{"compound": "the reaction AlH(CH3O)* → Al(CH3O)* + H* on Al-terminated D023-ZrAl3(110)", "method": "rev-vdW-DF2", "remark": "this method puts whole depositions too far uphill", "ΔEr (each adsorbed species calculated separately) [eV]": 0.42}
{"compound": "the aqueous cleavage of the Ge-H bond of Ge(SiH3)3-H (a cluster model of SiGe) by OH⁻ with N(CH3)4⁺", "system": "3 further explicit waters, etchant at 1 mol/L, its parts already together, direct path with no adduct", "method": "r2SCAN-D4/SMD//B3LYP-D4", "remark": "this method missed its lab check; rough, as its top isn't a saddle; ωB97M-V's barriers for Ge and SiGe are far above those from measured etch rates", "largest free energy barrier at 25 °C measured from the reactants or any preceding minimum [kJ/mol]": 120.5, "decadic logarithm of the Eyring–Polanyi rate per bond in s⁻¹ at 25 °C with the pre-formed etchant complex at 1 mol dm⁻³": -8.3}
{"compound": "O vacancy near the interface of SiO₂ on Si₀.₅Ge₀.₅(001) at the in-plane lattice constant of Si", "system": "0.1 Å into the amorphous SiO2 from interface 1, total charge 0, reaction: Si-Si + HF → Si-F + H-Si", "method": "r²SCAN", "remark": "one path at one site in one model; only H's modes are counted; not checked against measurements", "ΔE_ZPE‡ (forward, H) [eV]": -0.162, "zero-point vibrational energy (ZPVE) correction to the forward barrier height, deuterium case [eV]": -0.115, "zero-point correction to the reverse barrier with hydrogen [eV]": -0.104, "ZPE(transition state) − ZPE(final state) for deuterium [eV]": -0.073, "zero-point vibrational energy (ZPVE) correction to the energy of reaction, with H [eV]": -0.058, "ΔE_ZPE (reaction, D) [eV]": -0.041}
{"compound": "initially bare Si(111), with adatoms and rest atoms (2×2), after adsorbing 10.4 Br per nm²", "system": "removal of one surface atom as SiBr3(g), 1.53 nm² cell", "method": "HSE06//r2SCAN+rVV10", "remark": "not checked against measurements; a rebuilt layer, which a real surface needn't reach; an upper bound", "ΔE_removal at the most favorable site found, with any ligands drawn from the surface [eV]": 1.44}